Simulation summary

compound & space group & system & method & result \\
\hline
AgPd$_{2}$Y$_{2}$ & P4/mbm & - & DFT-r2SCAN & ħω_p (intraband, unscreened) 3.90 eV; lowest unscreened intraband plasma energy over electric-field directions 3.82 eV; lowest plasmon energy ħω_pl 10.84 eV; negative of the ratio of the real to the imaginary part of the permittivity at 633 nm 0.28; opaque-surface solar absorptance α$_{sol}$ 40 %; fraction of daylight transmitted by a 10-nm-thick film 38 % \\
Mn(H$_{2}$PO$_{4}$)$_{2}$·4H$_{2}$O & P$\bar{1}$ & - & r²SCAN+U+rVV10 & largest local spin moment inside an integration sphere 4.27 Bohr magnetons \\
MnFr$_{3}$Br$_{5}$ & I4/mcm & - & r²SCAN+U+rVV10 shifted to the HSE06 gap & zero-frequency electronic refractive index 1.74; electronic part of the relative permittivity (ε$_{el}$) 3.03; refractive index at 589 nm 1.77; long-wavelength birefringence 0.001; birefringence at a wavelength of 589 nm 0.001; Abbe number (ν$_{d}$) 35 \\
Eu$_{2}$CaTeO$_{6}$ & R$\bar{3}$ & - & DFT-r2SCAN & electron effective mass for density of states calculations 0.35 mₑ; conduction-band effective DOS at 300 K 5.3e+18 cm^-3; energy offset of the next same-spin conduction band 2.33 eV; energy of the opposite-spin conduction band minimum above the CBM 0.15 eV; hole density-of-states effective mass 31 mₑ; VB effective density of states at 300 K 4.2e+21 cm^-3 \\
Hf$_{2}$Sc$_{3}$N$_{4}$ & C2/m & - & DFT-r2SCAN & formation enthalpy -1.87 eV per atom \\
LaNaTeS & R$\bar{3}$m & - & r²SCAN+rVV10 shifted to the HSE06 gap & refractive index for 589 nm light polarised normal to the c axis 2.51; c-axis refractive index at 589 nm 2.50 \\
Ca$_{3}$Ge$_{2}$Si$_{2}$ & C2/m & - & DFT-r2SCAN & Ge 4s electron count per atom (filled states) 1.6; occupied Ge 4s band center relative to the Fermi level -8.53 eV; Ge 4p electron count per atom (filled states) 3.5; occupied Ge 4p band center relative to the Fermi level -2.53 eV; Si 3p electron count per atom (filled states) 3.3; occupied Si 3p band center relative to the Fermi level -3.42 eV \\
pyrochlore Zr$_{2}$Nd$_{2}$O$_{7}$ & - & - & DFT-r2SCAN & CBM effective mass 0.86 mₑ \\
FeSr$_{2}$TlO$_{5}$ & Cmc2$_{1}$ & - & r²SCAN+U & formation enthalpy -2.14 eV per atom \\
NpLiNaO$_{4}$ & Imma & - & r²SCAN+U & E above hull 43 meV atom⁻¹; density ρ 5.86 g/cm3 \\
HgPbBr$_{2}$ & R$\bar{3}$m & - & r²SCAN+rVV10 & zz component of the Pb electric-field-gradient tensor in its principal axis system 4.32 ×10²¹ V/m²; EFG asymmetry parameter η at the Pb site 0.00; zz component of the Br electric-field-gradient tensor in its principal axis system 0.45 ×10²¹ V/m²; EFG asymmetry parameter η at the Br site 0.00; magnitude of the Br quadrupole coupling constant 3.36 MHz; Br NQR frequency ν$_{NQR}$ (highest line) 1.68 MHz \\
AuCa$_{3}$ & Pnma & - & DFT-r2SCAN & real part of the dielectric function at 633 nm -8.8; imaginary part of the dielectric function at 633 nm 7.1 \\
Mo$_{2}$Pr$_{2}$C$_{3}$ & P2$_{1}$/c & - & DFT-r2SCAN & formation enthalpy -0.27 eV per atom \\
SnCs$_{3}$PS$_{7}$ & P$\bar{1}$ & - & r²SCAN+rVV10 & zz component of the Sn electric-field-gradient tensor in its principal axis system 14.9 ×10²¹ V/m²; EFG asymmetry parameter η at the Sn site 0.88; zz component of the P electric-field-gradient tensor in its principal axis system 3.84 ×10²¹ V/m²; EFG asymmetry parameter η at the P site 0.42 \\
Sr4FePtO8 & Cmmm & - & r²SCAN+U & elastic tensor component C$_{44}$ 61.7 GPa; elastic tensor component C$_{55}$ 58.0 GPa; elastic tensor component C$_{66}$ 61.4 GPa \\
CuEr3S7Si & P63 & - & DFT-r2SCAN & electron mass m* in the basal (ab) plane 0.84 mₑ; conduction-band effective mass along c 0.77 mₑ \\
rhodochrosite (manganous carbonate) & R-3c & - & r²SCAN+U & in-plane (ab) hole effective mass 3.0 mₑ; m$_{h}$* along c 8.4 mₑ \\
C$_{14}$H$_{10}$Cl$_{2}$N$_{2}$ & P2$_{1}$/c & - & r²SCAN+rVV10 & calculated bandgap 2.23 eV \\
NpInTl$_{2}$S$_{4}$ & P2/m & - & r²SCAN+rVV10 & cell volume per atom 25.6 Å³/atom \\
IrMg$_{2}$Ca$_{6}$ & Fm$\bar{3}$m & 193Ir Mössbauer spectroscopy & DFT-r2SCAN & isomeric shift of iridium referred to Ir metal 3.55 mm/s; QS(Ir) 0.00 mm/s \\
In$_{5}$Sr & P6/mmm & - & DFT-r2SCAN & real part of the dielectric function at 633 nm -30; imaginary part of the dielectric function at 633 nm 22 \\
MnGdCsS$_{3}$ & Cmcm & - & r²SCAN+rVV10 & E(VB) − E(VB−1) in the spin channel of the valence-band maximum 0.00 eV \\
Al$_{3}$AgTl$_{2}$F$_{12}$ & R$\bar{3}$m & - & DFT-r2SCAN & mean Tl Bader volume 30.4 Å^3; mean Ag Bader volume 18.6 Å^3; mean Al Bader volume 3.0 Å^3; mean F Bader volume 13.5 Å^3 \\
AlSrGeF & P4/nmm & - & DFT-r2SCAN & bulk modulus 58 GPa \\